Simulation summary

Compound & Symmetry & System & Functional & Theoretical energy band gap [eV] & measured \\
\hline
TiSn$_{4}$S$_{4}$Se$_{6}$ & P3m1, #156 & - & PBEsol+DMFT & 0.48 & - \\
magnesium mercury zinc telluride (Mg$_{2}$HgZn$_{5}$Te$_{8}$) & P3m1, #156 & - & r²SCAN & 1.11 & - \\
Rb2LiIrO6 & Fm-3m & - & GW (G0W0 from r²SCAN) & 1.42 & - \\
Zr$_{3}$S$_{4}$Te$_{2}$ & P$\bar{3}$m1, #164 & -0.5% biaxial strain in the (0001) plane & HSE & 0.00 & - \\
ScNi$_{5}$ intermetallic & Cmmm, #65 & - & HISS & 0.00 & - \\
Ti$_{2}$TaMo$_{3}$ intermetallic & Cmm2, #35 & - & r²SCAN+SOC & 0.00 & - \\
Rb2YSbTe4 & P2/m & - & optB88-vdW & 1.28 & - \\
ZnCd$_{3}$Te$_{3}$S & Pmm2, #25 & -1% uniaxial strain along [001] & TASK & 1.69 & - \\
Rh2PdZn3 & P4/mmm & - & HSE & 0.00 & - \\
Ca2MgPAs & Cmc21 & +0.8% biaxial strain in the (010) plane & DFT-LDA & 1.12 & - \\
barium copper hafnium sulfide (BaCu$_{2}$HfS$_{4}$) & I222, #23 & +1.2% uniaxial strain along [100] & GW (G0W0 from r²SCAN) & 2.17 & - \\
Si$_{2}$C$_{3}$ & C2/m, #12 & - & mBEEF & 1.21 & - \\
CaZnGa intermetallic & P6$_{3}$/mmc, #194 & at 0.5 GPa & HSE & 0.00 & - \\
TaVNi$_{2}$Al$_{2}$ intermetallic & P$\bar{4}$m2, #115 & - & HSE & 0.00 & - \\
Zr$_{2}$Ga intermetallic & I4/mmm, #139 & - & HSE & 0.00 & Zr2Ga (C16, I4/mcm): band gap 0 eV (a metal, no gap) \\
SnPt$_{4}$Si$_{3}$S$_{4}$ & P1, #1 & - & HSE & 1.47 & - \\